Calculated properties

crystal	symmetry	case	measured	method	result
TaWS3Se	P3m1, #156	-	-	r²SCAN+D3(BJ)	ΔEf -1.02 eV per atom
ordered HgS0.5Se0.5	P-4m2, #115	(001) biaxial strain, ε = -0.5%	-	Stillinger-Weber (force field)	frequency of the lowest Γ-point optical mode (negative values denote imaginary frequencies) 69.78 cm^-1
PtPdSi2	Pmc21, #26	+1.5% axial strain in the [010] direction	-	MACE-MPA-0 (machine-learned potential)	average volume per atom 15.0 Å³ per atom
wurtzite cadmium(II) selenide	P63mc, #186	+0.5% axial strain in the [0001] direction	unstrained CdSe (α, P63mc): band gap = 1.74 eV (298 K)	HSE06@PBE	calculated direct band gap 1.286 eV
ZrTaCN	R3m	+3% biaxial strain in the (0001) plane	-	DFT-PBE	ε⊥ (normal to the (0001) plane) -2.190 %
gamma-titanium monohydride	P42/mmc, #131	(001) biaxial strain, ε = -1.2%	-	MACE-MPA-0 (machine-learned potential)	strain energy Es 1.005 meV atom⁻¹; ⟨σ∥⟩ (tension positive) -1.401 GPa
Cs2YAgCl6	Fm-3m, #225	(001) biaxial strain, ε = +1%	-	PET-OMAD-S (machine-learned potential)	strain energy Es 0.772 meV atom⁻¹; ⟨σ∥⟩ (tension positive) 0.404 GPa
CoNiO3	R-3	-4.5% biaxial strain in the (0001) plane	-	DFT-PBEsol	net magnetization 0.20 μB/atom
Si3CO8	C2, #5	(001) biaxial strain, ε = -0.75%	-	PBE+D3	conduction-band effective mass 0.63 mₑ
monoclinic Cr3Se4	C2/m, #12	+2% axial strain in the [010] direction	-	DFT (LDA)	net magnetization 1.40 μB/atom
RbKH4N2	Pm	+0.75% uniaxial strain along [100]	-	DFT-HSE06	calculated direct band gap 3.736 eV
cubic perovskite BaMoO3	-	pressurized to 5 GPa	-	PW91+U	average volume per atom 13.2 Å³ per atom